First-principles data

crystal & space group & functional & magnetization M [μ_B/atom] \\
\hline
K$_{15}$N$_{16}$O$_{16}$BrF$_{32}$ & P1 & r2SCANh & 0.00 \\
CsTlGa$_2$S$_4$ & C2/c & r²SCAN & 0.00 \\
kesterite Cu2ZnSnSe4 & I-4 & HSE06 & 0.00 \\
antimony selenide & P2$_1$/c & r2SCAN+D4 & 0.00 \\
BaCuGe & P2$_1$3 & vdW-DF-cx & 0.00 \\
Ni2ZnSn2 & P-3m1 & r²SCAN & 0.00 \\
ordered Sb$_2$Te$_{0.5}$Se$_{2.5}$ & R$\bar{3}$m & r2SCAN+rVV10 & 0.00 \\
IrPSe & P213 & r2SCAN+rVV10 & 0.00 \\
ZrPdZn & P6$_3$/mmc & r²SCAN & 0.00 \\
Cu2Al2TeS3 & C2 & r²SCAN & 0.00 \\
TlInTe & P-3m1 & r2SCAN+rVV10 & 0.00 \\
V$_{16}$Si$_{16}$As$_{15}$Te & P4mm & r²SCAN & 0.00 \\